Computed values

OFR2 gives ordered In0.75Al0.25Bi (#160) a density of states within about 0.2 eV of the Fermi level of 0.057 states/eV per atom.